Computed values

tantalum vanadium oxide (TaVO₄) (I4₁md) by PBE => density 7.31 g cm⁻³, formation energy ΔEcp relative to the most competing phases 4 meV per atom, atomisation energy per atom 6.94 eV atom⁻¹, DOS(EF) 0.28 per eV per atom
TmO₂H₂Cl (P2₁/m) by optB86b-vdW => E_form -2.25 eV atom⁻¹
lithium niobium fluoride (LiNbF₆) (C222₁) by r2SCAN => atomic volume 15.8 A^3/atom
Y2NiSi3 (C2221) by r2SCAN => calculated band gap 0.00 eV
BaSrScOsO6 (F-43m) by r²SCANh => density 7.03 g cm⁻³
sodium telluride (NaTe) (P4₂/mnm) by r²SCAN+rVV10 => net magnetic moment μ 0.00 Bohr magnetons per atom
Li2Mn2(SO4)3 (Cm), element: Li by r²SCAN+U => average binding energy of the Li atoms 4.74 eV atom⁻¹, V_avg for 100% Li extraction 4.74 V, Li-induced volumetric strain with respect to the empty framework 5.9 %, average voltage for full Li extraction 4.74 V
Ba₂ZrO₅ (Cm) by HSE06 => calculated minimum direct band gap 4.78 eV, density 5.49 g cm⁻³
TaHfO₃N (P2₁) by HSE06 => E_form -2.75 eV atom⁻¹
tantalum rhenium sulfide (Ta₃Re₂S) (P4/nmm) by r²SCAN+rVV10 => density 16.21 g cm⁻³, formation energy ΔEcp relative to the most competing phases 212 meV per atom, atomisation energy per atom 7.83 eV atom⁻¹, DOS(EF) 0.61 per eV per atom
sodium vanadium fluoride (NaVF₃) (Fddd) by r²SCAN+rVV10 => atomic volume 13.7 A^3/atom
double perovskite In₂MnNiO₆ by r²SCAN+U => atomic volume 10.4 A^3/atom
FeCo2Pd (Fm-3m) by r2SCAN => density 9.33 g cm⁻³, formation energy ΔEcp relative to the most competing phases 170 meV per atom, atomisation energy per atom 4.51 eV atom⁻¹, DOS(EF) 0.83 per eV per atom
vanadium tungsten chloride (V₂WCl₇) (C2/m) by r²SCAN+U+rVV10 => density 3.94 g cm⁻³
NaCsGeF₆ (P6₃mc) by r²SCANh => calculated minimum direct band gap 8.32 eV, density 3.60 g cm⁻³, formation energy ΔEcp relative to the most competing phases 40 meV per atom
M'-TaLuO₄ (P2/c) by PBEsol => density 9.90 g cm⁻³; vs experiment: TaLuO4 (phase not stated): density = 9.75 g/cm³
nickel iron molybdenum oxide (NiFe₃MoO₈) (Cm) by r²SCAN+U => density 4.94 g cm⁻³, formation energy ΔEcp relative to the most competing phases 307 meV per atom
ZnHfO3 (R-3) by r2SCAN => density 8.41 g cm⁻³, atomisation energy per atom 6.09 eV atom⁻¹
tungsten oxide (WO₃) (R3c) by r²SCAN+rVV10 => calculated minimum direct band gap 2.82 eV; vs experiment: WO3 (P21/c): smallest direct gap = 3.5 eV (direct optical gap, photoelectrochemical)
Ba2TmRuO6 (Fm-3m) by r2SCAN => density 7.47 g cm⁻³, formation energy ΔEcp relative to the most competing phases -79 meV per atom
yttrium magnesium hydride (Y₅Mg₃H₈) (P4/mmm) by r2SCAN => net magnetic moment μ 0.00 Bohr magnetons per atom
As8S16 (P4) by r²SCAN+D4 => atomic volume 35.9 A^3/atom
Na2NiFe2O5 (R3m) by r²SCAN+U => atomic volume 10.4 A^3/atom
CaNH (Pnma) by r2SCAN => net magnetic moment μ 0.00 Bohr magnetons per atom
Ba2SrWO6 (R-3) by r2SCAN => atomic volume 15.8 A^3/atom
Rb2Au2Ga (Cmcm) by r2SCAN => atomic volume 33.3 A^3/atom
zircon-type TaBO₄ by r2SCAN => high-frequency dielectric constant ε∞ 4.78, min. optical phonon freq. (Γ point) 162 cm^-1, highest zone-centre vibrational frequency including the LO shift 1164 cm^-1
intermetallic Na₂AgHg (F4̄3m) by r2SCAN => density 6.68 g cm⁻³, formation energy ΔEcp relative to the most competing phases 57 meV per atom, atomisation energy per atom 1.49 eV atom⁻¹, DOS(EF) 0.37 per eV per atom
intermetallic Ta₄NiBe (I422) by r2SCAN => density 14.54 g cm⁻³, formation energy ΔEcp relative to the most competing phases 21 meV per atom, atomisation energy per atom 6.91 eV atom⁻¹, DOS(EF) 0.68 per eV per atom
strontium lead gold sulfide (SrPbAu₄S₄) (C2) by optB86b-vdW => density 8.37 g cm⁻³, formation energy ΔEcp relative to the most competing phases 31 meV per atom
intermetallic CoAu₂Ga₆ (Immm) by r2SCAN => net magnetic moment μ 0.00 Bohr magnetons per atom
NaBe13 (Fm-3c), element: Na by PBEsol, harmonic => PBEsol frequency of the lowest zone-center optical mode (imaginary given as negative) 195 cm^-1, GGA-PBEsol frequency of the top Gamma-point phonon excluding the LO shift 717 cm^-1, lowest phonon frequency at cell-doubling q-points (PBEsol, negative if imaginary) 176 cm^-1, most negative imaginary-mode wavenumber calculated with the PBEsol functional (0 if none) 0 cm^-1, maximum lattice vibrational frequency at the PBEsol level 718 cm^-1, PBEsol mean phonon frequency ⟨ω⟩ 478 cm^-1